Crystal  Symmetry  Functional  Result
TlBa2F8  Imm2  r2SCAN  shortest Tl–F bond length 2.16 Å; smallest fluorine–fluorine separation d_min 2.58 Å; shortest Ba–F bond length 2.66 Å
C3H9ClN4O7  P-1  r2SCAN+rVV10 shifted to the HSE06 gap  long-wavelength index of refraction 1.68; ion-clamped dielectric constant 2.83; optical constant n at 589 nm 1.71; birefringence in the long-wavelength limit 0.031; Δn(589 nm) 0.033; Abbe number 30
CsVIO6  P312  HSE06  theoretical E_gap 2.95 eV
MoScO₄Cl  C2/m, No. 12  r2SCAN  average electron effective mass 1.60 mₑ
Cu₂Ca₅N₄  P4/ncc, No. 130  r2SCAN  distance to the convex hull 0.0 meV/atom; E_coh 4.19 eV/atom; density ρ 3.26 g cm⁻³
Au₂Ca₂Sb  Immm, No. 71  r2SCAN+rVV10  N(EF) including spin-orbit coupling 0.38 per eV per atom
Sc₈Ge₃Te₄S  R-3m, No. 166  r2SCAN  interband imaginary permittivity ε″ at 3 eV 10; interband imaginary permittivity ε″ at 5 eV 7.6
CoUP₂  P4/nmm, No. 129  r2SCAN  total magnetic moment per atom 0.66 μB per atom